DFT results

orthorhombic Y4Si7 (#25) / DFT-r2SCAN / theoretical band-gap energy: 0.00 eV
tetragonal YTiAs (#129) / DFT-r2SCAN / Vzz at the As nucleus: 2.88 ×10²¹ V/m² / EFG asymmetry parameter η at the As site: 0.00 / magnitude of e²qQ/h at the As site: 21.7 MHz / highest-frequency As NQR line: 10.8 MHz
tetragonal PtCu2Zn (#123) / DFT-r2SCAN / total DOS at the Fermi energy calculated with SOC: 0.20 per eV per atom / cohesive energy per atom with spin-orbit coupling (SOC): 3.92 eV/atom
Sr3CoTaO7 (Fmm2) / r2SCAN+U / electron effective mass: 0.46 m₀
Sr2CaIrO6 (P21/c) / DFT-r2SCAN / single-crystal elastic constant C11: 191 GPa / single-crystal elastic constant C12: 110 GPa / single-crystal elastic constant C13: 79.6 GPa / single-crystal elastic constant C22: 185 GPa / single-crystal elastic constant C23: 68.5 GPa / single-crystal elastic constant C33: 233 GPa
tetragonal Y5GaTe4 (#87) / r2SCAN+rVV10 / ΔEf: -1.46 eV/atom
tetragonal FeCoPd6 (#123) / DFT-r2SCAN / incompressibility: 182 GPa
Mg2Fe3Sb (R-3m) / DFT-r2SCAN / closest Fe–Fe contact distance: 2.58 Å / minimum iron–antimony bond distance d_min: 2.59 Å / minimum magnesium–iron bond distance d_min: 3.00 Å
Y3Mg3PdPtCu (P-6) / DFT-r2SCAN / ΔEf: -0.64 eV/atom
monoclinic C13H22O (#4) / r2SCAN+rVV10 / single-crystal elastic constant C11: 13.9 GPa / single-crystal elastic constant C12: 7.3 GPa / single-crystal elastic constant C13: 7.7 GPa / single-crystal elastic constant C22: 13.0 GPa / single-crystal elastic constant C23: 6.4 GPa / single-crystal elastic constant C33: 13.8 GPa
monoclinic Ba2NpI8 (#12) / r2SCAN+U / occupation n_5p per Ba atom: 6.0 / VBM-referenced center of mass of the occupied Ba 5p partial DOS: -12.56 eV / occupation n_6d per Np atom: 2.3 / occupation n_5f per Np atom: 3.9 / VBM-referenced center of mass of the occupied Np 5f partial DOS: -1.49 eV / occupation n_5p per I atom: 5.4
hexagonal InZr4N2S (#187) / DFT-r2SCAN (remark: metallic, and in good metals electrons carry most of the heat) / electron thermal conductivity ke at 300 K (WF law): 22 W/(m K) / ratio of bulk to shear moduli (K/G): 1.82 / longitudinal sound velocity vL: 6.26 km s⁻¹ / S-wave velocity VS: 3.53 km s⁻¹ / mean sound speed: 3.92 km s⁻¹ / Debye temperature: 461 K / minimum phonon thermal conductivity: 1.2 W/(m K)
orthorhombic ordered Ba0.5Sr0.5Mg5 (#47) / DFT-r2SCAN / unscreened plasma frequency: 4.33 eV / RMS Fermi velocity: 6.09 ×10⁵ m/s / resistivity–mean free path product (ρλ): 17.5 ×10⁻¹⁶ Ω m² / minimum plasma energy ħω_p: 3.96 eV / highest plasma frequency ωp in any direction: 4.87 eV / figure of merit ρλ along the optimal transport axis: 14.4 ×10⁻¹⁶ Ω m²
Rh4Sn3Si (Pm) / DFT-r2SCAN / spectral reflectance R(λ) at 450 nm: 48 % / spectral reflectance R(λ) at 550 nm: 53 % / spectral reflectance R(λ) at 633 nm: 54 % / spectral reflectance R(λ) at 650 nm: 55 %
Ag5MnCl12 (C2/m) / r2SCAN+rVV10 / transport spin polarization: 80 %
tetragonal ZrPt12Sn3 (#123) / DFT-r2SCAN / single-crystal elastic constant C11: 298 GPa / single-crystal elastic constant C12: 189 GPa / single-crystal elastic constant C13: 188 GPa / single-crystal elastic constant C33: 292 GPa / single-crystal elastic constant C44: 82.8 GPa / single-crystal elastic constant C66: 92.4 GPa
monoclinic PtRhSe4 (#12) / r2SCAN+rVV10 / volume-normalised absorption cross-section of a small spherical particle in water over 400–700 nm: 13 μm²/μm³ / volume-normalised absorption cross-section of a small spherical particle in water over 700–1350 nm: 5.8 μm²/μm³
TaMnNi (Imma) / DFT-r2SCAN / occupation n_5d per Ta atom: 4.1 / Ta 5d-band center vs. EF (occupied states): -2.37 eV / occupation n_3d per Mn atom: 5.7 / Mn 3d-band center vs. EF (occupied states): -2.91 eV / occupation n_3d per Ni atom: 8.7 / Ni 3d-band center vs. EF (occupied states): -2.54 eV
triclinic C19H17NO2 (#2) / r2SCAN+rVV10 / mean C Bader volume: 9.3 Å^3 / mean H Bader volume: 6.5 Å^3 / mean O Bader volume: 18.4 Å^3 / mean N Bader volume: 11.5 Å^3
monoclinic Cu2GaSe2S (#9) / DFT-r2SCAN / ΔEf: -0.50 eV/atom
Ba(OH)Br (Pnma) / DFT-HSE06 / theoretical band-gap energy: 5.75 eV
Pd(BF4)F (C2/c) / r2SCAN+rVV10 / electron density-of-states effective mass: 24 m₀ / NC (300 K): 3e+21 cm⁻³ / energy separation between the two lowest conduction bands: 0.37 eV / hole effective mass: 21 m₀ / hole DOS mass mdh: 27 m₀ / effective density of states for holes at T = 300 K: 3.5e+21 cm⁻³
orthorhombic Ba2Pu2O7 (#74) / r2SCAN+U / occupation n_2p per O atom: 4.8 / VBM-referenced center of mass of the occupied O 2p partial DOS: -2.46 eV
triclinic KPuGe2Br8 (#2) / r2SCAN+rVV10 / electron density-of-states effective mass: 11 m₀ / NC (300 K): 9e+20 cm⁻³ / energy separation to the next conduction band of the same spin: 0.00 eV / separation between the spin-up and spin-down conduction band minima: 1.45 eV / hole DOS mass mdh: 17 m₀ / effective density of states for holes at T = 300 K: 1.8e+21 cm⁻³
triclinic ordered In0.25Ga1.75O3 (#2) / DFT-r2SCAN / electron effective mass: 0.26 m₀
tetragonal Mg3Pt12In (#123) / DFT-r2SCAN / volume-normalised absorption cross-section of a small spherical particle in water over 400–700 nm: 13 μm²/μm³ / volume-normalised absorption cross-section of a small spherical particle in water over 700–1350 nm: 4.3 μm²/μm³
YPdPtAu (Pmmm) / DFT-r2SCAN / bandgap calculated with spin–orbit coupling (SOC): 0.00 eV
monoclinic Ra2AlCmO5 (#11) / DFT-r2SCAN / occupation n_2p per O atom: 5.2 / VBM-referenced center of mass of the occupied O 2p partial DOS: -2.64 eV
monoclinic lead sesquioxide (#14) / r2SCAN with spin–orbit coupling / valence-band spin-splitting energy: 0.00 meV / VB spin-splitting coefficient α: 0.00 eV Å / spin splitting of the conduction band: 0.00 meV / spin-splitting coefficient αCB: 0.00 eV Å
C13H8AuN3S2 (C2) / r2SCAN+rVV10 / electron effective mass: 10.00 m₀
monoclinic C10H6O4 (#14) / r2SCAN+rVV10 / convex hull distance ΔE_hull: 351 meV per atom / cohesive energy of the solid: 5.36 eV/atom / crystal density: 1.65 g cm⁻³
orthorhombic Bi3BO6 (#62) / r2SCAN shifted to the HSE06 gap / n(0): 2.28 / clamped-ion dielectric permittivity ε(∞): 5.21 / real part of the complex refractive index at 589 nm: 2.39 / static electronic birefringence: 0.076 / birefringence at a wavelength of 589 nm: 0.088 / Abbe number (νd): 16